According to WC, MgSc2Zr (P4mm) has an enthalpy of formation of 0.01 eV/atom.
According to r2SCAN, Sr3MgN (Pm-3m, #221) has an enthalpy of formation of -0.36 eV/atom.
According to HSE06, Ag2HgSiS3Se (Cm, #8) has an enthalpy of formation of -0.42 eV/atom.
According to r2SCAN, Sr2Si2AsP3 (C2, #5) has an enthalpy of formation of -0.81 eV/atom.
At the r2SCAN+D3(BJ) level, CsNaCdO2 (C2/m, #12) shows an enthalpy of formation of -1.34 eV/atom.
According to r2SCAN, Ba2SrGa2AsP3 (Cm, #8) has an enthalpy of formation of -1.03 eV/atom.
According to r2SCAN, PdZr2 (I4/mcm, #140) has an enthalpy of formation of -0.49 eV/atom.
According to PBEsol, Ta2NbWAg2 (Cmmm) has an enthalpy of formation of 0.28 eV/atom.
According to HSE06, Ra2SO (Imm2, #44) has an enthalpy of formation of -2.09 eV/atom.
According to PET-MAD-S 1.6 (machine-learned potential), BaMgSF2 (P4mm, #99) has an enthalpy of formation of -3.20 eV/atom.
According to r2SCAN, beryllium sulphide (BeS) (P4_2/mnm, #136) has an enthalpy of formation of -1.18 eV/atom. In the lab, BeS (zincblende, F-43m) shows a formation enthalpy of -56 kcal/mol (298.15 K, solution calorimetry).
At the HSE06 level, PtCuAl2 (Fm-3m, #225) shows an enthalpy of formation of -0.77 eV/atom.
According to RPA@r2SCAN, TiMoS3Se (P3m1, #156) has an enthalpy of formation of -1.11 eV/atom.
At the PBEsol level, CdHe2HfF6 (Fm-3m, #225) shows an enthalpy of formation of -2.57 eV/atom.
According to LDA, TaTiMo2P4 (Pmm2, #25) has an enthalpy of formation of -0.96 eV/atom.
According to PBEsol, Ti4N3 (R-3m) has an enthalpy of formation of -1.74 eV/atom.
According to PBEsol, InGaNBi (Pm, #6) has an enthalpy of formation of 0.03 eV/atom.
According to revTPSS, IrCu3 (Pmm2, #25) (remark: doubtful: it includes the strain energy of another functional's geometry) has an enthalpy of formation of 0.12 eV/atom.
According to TM, Hf4O (Pm-3m, #221) has an enthalpy of formation of -1.12 eV/atom.
According to r2SCAN, Tl3SCl (C2/m, #12) (remark: doubtful: it includes the strain energy of another functional's geometry) has an enthalpy of formation of -0.69 eV/atom.
According to MS2, MgZn2CdS2Se2 (Pm, #6) (remark: doubtful: it includes the strain energy of another functional's geometry) has an enthalpy of formation of -0.86 eV/atom.
According to rev-vdW-DF2, Pd3Al (I4/mmm, #139) (remark: doubtful: it includes the strain energy of another functional's geometry) has an enthalpy of formation of -0.58 eV/atom.
At the PET-OMAD-S (machine-learned potential) level, ZrNb (P4/nmm, #129) shows an enthalpy of formation of 0.03 eV/atom.
According to HSE06, ZnHgPb2O6 (R3) has an enthalpy of formation of -0.76 eV/atom.
According to SG4, Ta2GeSi3 (C2, #5) (remark: doubtful: it includes the strain energy of another functional's geometry) has an enthalpy of formation of -0.54 eV/atom.
At the PBEsol level, Sc3GaPb (Pm-3m) shows an enthalpy of formation of -0.21 eV/atom.
At the r2SCAN level, Y3Se2SF3 (R32, #155) shows an enthalpy of formation of -3.24 eV/atom.
At the MACE-MPA-0+D3(BJ) (machine-learned potential) level, LiNbOsSi (F-43m, #216) shows an enthalpy of formation of -0.48 eV/atom.
At the HSE06 level, barium tin oxide (BaSnO3) (Imma, #74) shows an enthalpy of formation of -2.25 eV/atom.
According to PBEsol+D3, SrMgNI (P63mc) (remark: doubtful: it includes the strain energy of another functional's geometry) has an enthalpy of formation of -1.28 eV/atom.
According to PBEsol, CaInFeF6 (P3m1, #156) has an enthalpy of formation of -2.49 eV/atom.
According to PET-OMat-S (machine-learned potential), NbVPd8 (Cmmm, #65) has an enthalpy of formation of -0.19 eV/atom.